IGZO in #160, Mg_Zn, ordered model, neutral, 1e20 defects/cm³, averaged over directions | r2SCAN + T-matrix and Boltzmann transport (remark: this method missed its lab check; the real, disordered material conducts heat much less well) | κL (300 K, defect mass perturbation only) 23.6 W m⁻¹ K⁻¹ | LTC at room temperature with the defect modelled solely by changes in interatomic force constants 24.5 W m⁻¹ K⁻¹
β-gallia, N_O, threefold (two tetrahedral Ga neighbors) O site, charge +1, N relaxed off the site, no free-carrier scattering, 1e20 defects/cm³, averaged over directions | HSE06 (partly with r2SCAN force constants) + T-matrix and Boltzmann transport (remark: the same calculation in r2SCAN missed its lab check on dopants that give free carriers; the defect's scattering is probably a little low) | LTC at room temperature with the defect modelled solely by changes in interatomic force constants 14.7 W m⁻¹ K⁻¹
indium monophosphide, Na_In, charge -2, no free-carrier scattering, 1e20 defects/cm³ | r2SCAN + T-matrix and Boltzmann transport (remark: this method missed its lab check on dopants that give free carriers; the defect's scattering is probably a little low) | LTC at room temperature with the defect modelled solely by changes in interatomic force constants 20.7 W m⁻¹ K⁻¹
gallium monoarsenide, Li_i, charge +1, no free-carrier scattering | r2SCAN + T-matrix and Boltzmann transport (remark: this method missed its lab check on dopants that give free carriers; the defect's scattering is probably a little low) | lattice thermal conductivity (LTC) with 1 × 10^17 defects/cm^3 at room temperature 42.6 W m⁻¹ K⁻¹ | phonon heat conductivity for 1 × 10¹⁸ defects per cubic centimetre at room temperature 42.5 W m⁻¹ K⁻¹ | phononic thermal conductivity at room temperature with 1 × 10¹⁹ defects per cubic centimetre 41.5 W m⁻¹ K⁻¹ | lattice thermal conductivity (LTC) with 1 × 10^20 defects/cm^3 at room temperature 35.6 W m⁻¹ K⁻¹ | κ_lat(300 K) at a defect concentration of 1×10²¹ cm⁻³ 22.3 W m⁻¹ K⁻¹
4H-carborundum, O_C, 4H polytype, hexagonal (h) C site, neutral, O relaxed off the site, averaged over directions | r2SCAN + T-matrix and Boltzmann transport (remark: this method missed its lab check; rough, as it's largely extrapolated to long waves; rough, as a distortion around the defect is nearly unstable) | κ_lat(300 K) at a defect concentration of 1×10²¹ cm⁻³ 30.0 W m⁻¹ K⁻¹
wurtzite AlN in P63mc, As on Al's site, charge -2, As relaxed off the site, no free-carrier scattering, averaged over directions | PBEsol (partly with r2SCAN force constants) + T-matrix and Boltzmann transport (remark: the same calculation in r2SCAN missed its lab check on dopants that give free carriers; the defect's scattering is probably a little low; rough, as it's largely extrapolated to long waves; from a small supercell, whose images affect the defect strongly) | κ_lat(300 K) at a defect concentration of 1×10²¹ cm⁻³ 23.8 W m⁻¹ K⁻¹
c-boron monoarsenide, C_B, charge +1, no free-carrier scattering, 1e20 defects/cm³ | r2SCAN + T-matrix and Boltzmann transport (remark: this method missed its lab check on dopants that give free carriers) | κL (300 K, defect mass perturbation only) 1450 W m⁻¹ K⁻¹ | LTC at room temperature with the defect modelled solely by changes in interatomic force constants 693 W m⁻¹ K⁻¹
magnesium monoxide, In_Mg, charge +1, no free-carrier scattering, 1e20 defects/cm³ | r2SCAN + T-matrix and Boltzmann transport (remark: this method missed its lab check on dopants that give free carriers) | κL (300 K, defect mass perturbation only) 43.7 W m⁻¹ K⁻¹
zinc-blende GeSi, Cr_Si, ordered model, neutral, 2 unpaired electrons | PBEsol (partly with r2SCAN force constants) + T-matrix and Boltzmann transport (remark: the same calculation in r2SCAN missed its lab check; leaves out scattering by the defect's spin or reorientation; from a small supercell, whose images affect the defect strongly; the real, disordered material conducts heat much less well) | lattice thermal conductivity (LTC) with 1 × 10^17 defects/cm^3 at room temperature 108 W m⁻¹ K⁻¹ | phonon heat conductivity for 1 × 10¹⁸ defects per cubic centimetre at room temperature 104 W m⁻¹ K⁻¹ | phononic thermal conductivity at room temperature with 1 × 10¹⁹ defects per cubic centimetre 84.2 W m⁻¹ K⁻¹ | lattice thermal conductivity (LTC) with 1 × 10^20 defects/cm^3 at room temperature 45.2 W m⁻¹ K⁻¹ | κ_lat(300 K) at a defect concentration of 1×10²¹ cm⁻³ 17.4 W m⁻¹ K⁻¹
aluminium arsenide, N_As, neutral, 1e20 defects/cm³ | r2SCAN + T-matrix and Boltzmann transport (remark: this method missed its lab check) | LTC at room temperature with a 20 nm boundary MFP 6.86 W m⁻¹ K⁻¹ | LTC at room temperature with a 100 nm boundary MFP 15.1 W m⁻¹ K⁻¹ | LTC at room temperature with a 1000 nm boundary MFP 31.0 W m⁻¹ K⁻¹
alpha-aluminium oxide, Fe_i, charge +2, no free-carrier scattering, 1e20 defects/cm³, averaged over directions | r2SCAN + T-matrix and Boltzmann transport (remark: this method missed its lab check on dopants that give free carriers; the defect's scattering is probably a little low) | LTC at room temperature with a 20 nm boundary MFP 10.7 W m⁻¹ K⁻¹ | LTC at room temperature with a 100 nm boundary MFP 17.2 W m⁻¹ K⁻¹ | LTC at room temperature with a 1000 nm boundary MFP 25.7 W m⁻¹ K⁻¹
zinc monoxide, H_i, charge +1, no free-carrier scattering, 1e20 defects/cm³ | HSE06 (partly with r2SCAN force constants) + T-matrix and Boltzmann transport (remark: the same calculation in r2SCAN missed its lab check on dopants that give free carriers; the defect's scattering is probably a little low; rough, as an atom is too loosely held to be harmonic) | κ_lat perpendicular to c at room temperature 31.6 W m⁻¹ K⁻¹ | phonon thermal conductivity parallel to the c-axis at room temperature 31.4 W m⁻¹ K⁻¹